1. CuGd₃O₆ in P-1: DFT (PBEsol) (remark: doubtful) effective mass of electrons 2.46 m0
2. CsLi2BiBr6 in R-3: DFT (r2SCAN) effective mass of electrons 0.87 m0
3. SnKFBr₂ in P2₁/m, 2D slab, 2L: vdW-DF2 effective mass of electrons 0.48 m0
4. AlGaAgNaO₄ in I-4: hybrid DFT (HSE06) effective mass of electrons 0.37 m0
5. CrInS₃ in Cmc2₁: DFT-LDA effective mass of electrons 0.94 m0
6. Cu₄Sc₂Y₂O₄TeSe₃ in I4mm: MS0 effective mass of electrons 2.06 m0
7. Mo3S3SeTe2 in Cm, sheet, 2 layers: DFT-LDA (remark: doubtful) effective mass of electrons 0.71 m0
8. zircon-type VScO₄ in I4₁/amd: TASK effective mass of electrons 1.15 m0
9. RbGeF₂Cl in P2₁/m: SG4 effective mass of electrons 1.05 m0
10. PbLiNaGeCl₆ in R3: DFT (PBEsol) effective mass of electrons 1.01 m0
11. GaIn₃Se₄ in Cm, 2D slab, 2L: rVV10 effective mass of electrons 0.14 m0
12. Pb₃GeSe₄ in Pm: HLE17 effective mass of electrons 0.39 m0
13. Au₂NaKCs₂As₂ in Pm: DFT (PBEsol) effective mass of electrons 0.41 m0
14. LiBa2AgP2 in P-6m2: DFT (r2SCAN) effective mass of electrons 0.45 m0
15. ScSCl in Pmmn: rev-vdW-DF2 (remark: doubtful) effective mass of electrons 0.85 m0
16. SiAsS in P-1, 2D slab, 4L: rev-vdW-DF2 effective mass of electrons 0.31 m0